Nb₂PtC (P6₃/mmc) by DFT-r2SCAN => r2SCAN logarithmically averaged phonon energy ħω_log 8.9 meV, London magnetic penetration depth of the defect-free crystal from r2SCAN 68 nm, coherence length ξ of the defect-free superconductor calculated with the r2SCAN functional 30 nm, Fermi-surface variation of the superconducting energy gap Δ calculated with r2SCAN 57 %, twice the first moment of the Eliashberg function α²F(ω) in r2SCAN 422 meV²